DFT results

We ran HSE06 on Rb3ScCl6 (Fm-3m, #225) and found that its computed smallest direct band-gap energy Eg,dir is 5.75 eV. When NaLiCl2 (P4/nmm, #129) is calculated with r²SCAN0, the computed smallest direct band-gap energy Eg,dir is 7.34 eV, the ρ is 1.91 g/cm3 and the ΔE vs. competing phases is 76 meV atom⁻¹. When NaBiBe4N4 (I422, #97) is calculated with r2SCAN, the computed smallest direct band-gap energy Eg,dir is 1.34 eV. We ran HSE06 on ScHfZrCl7 (C2, #5) and found that its computed smallest direct band-gap energy Eg,dir is 0.52 eV. When MgCuP (P213, #198) (no spin) is calculated with r2SCAN, the computed smallest direct band-gap energy Eg,dir is 1.29 eV. We ran r²SCANh on Cs2Hf4O9 (C2/m) and found that its computed smallest direct band-gap energy Eg,dir is 5.39 eV, its computed band gap with SOC is 5.35 eV, its ρ is 7.22 g/cm3 and its ΔE vs. competing phases is 19 meV atom⁻¹. When Na2Cr2SiO6 (C2, #5) is calculated with PBE, the computed smallest direct band-gap energy Eg,dir is 2.45 eV. When LiAlS2 (Pna21) is calculated with HSE06, the computed smallest direct band-gap energy Eg,dir is 5.40 eV. We ran HSE06 on TaSCl3 (P-1) and found that its computed smallest direct band-gap energy Eg,dir is 2.96 eV. We ran HSE06 on CuHgPS4 (I-4, #82) and found that its computed smallest direct band-gap energy Eg,dir is 2.63 eV. When Gd2SnI2 (P-3m1) is calculated with r²SCAN+rVV10, the computed smallest direct band-gap energy Eg,dir is 0.53 eV. We ran HSEsol on Mg4CdS5 (R-3m, #166) and found that its computed smallest direct band-gap energy Eg,dir is 3.43 eV, its ρ is 3.46 g/cm3 and its ΔE vs. competing phases is 30 meV atom⁻¹. We ran optB86b-vdW on SnP4F2 (Pm, #6) and found that its computed smallest direct band-gap energy Eg,dir is 0.69 eV. When β-Y2Si2O7 is calculated with HSE06, the computed smallest direct band-gap energy Eg,dir is 6.63 eV, the ρ is 4.01 g/cm3 and the ΔE vs. competing phases is -21 meV atom⁻¹. Measurements on it find a density of 4.05 g/cm³ (keiviite, monoclinic, thortveitite group). We ran HSE06 on SbPO2Cl6 (C2/m) and found that its computed smallest direct band-gap energy Eg,dir is 3.81 eV. When AgMnF3 (Pm-3m, #221) is calculated with HSE06, the computed smallest direct band-gap energy Eg,dir is 1.62 eV and the ρ is 5.08 g/cm3. When SrCaAg2P2 (P-3m1) is calculated with HSE06, the computed smallest direct band-gap energy Eg,dir is 0.87 eV, the ρ is 5.06 g/cm3 and the ΔE vs. competing phases is 15 meV atom⁻¹. We ran r²SCANh on Y3CuSiS7 (P63, #173) and found that its computed smallest direct band-gap energy Eg,dir is 2.91 eV, its ρ is 4.02 g/cm3 and its ΔE vs. competing phases is -29 meV atom⁻¹. In the lab, it shows a density of 4.069 g/cm³ (hexagonal, X-ray density). When (H3O)2KAl3F12 (R-3m, #166) is calculated with r²SCAN+rVV10, the computed smallest direct band-gap energy Eg,dir is 7.92 eV. We ran HSE06 on HgAu2S2 (P41212, #92) and found that its computed smallest direct band-gap energy Eg,dir is 1.76 eV. When Cd(NH2)I (Pmma, #51) is calculated with HSE06, the computed smallest direct band-gap energy Eg,dir is 3.59 eV. We ran HSE06 on ScZr2Cl7 (P312) and found that its computed smallest direct band-gap energy Eg,dir is 0.68 eV. We ran HSE06 on Rb2Hg3Te4 (P42/mcm) and found that its computed smallest direct band-gap energy Eg,dir is 0.91 eV. We ran HSE06 on Li2TlBr2Cl (P-4m2, #115) and found that its computed smallest direct band-gap energy Eg,dir is 4.67 eV.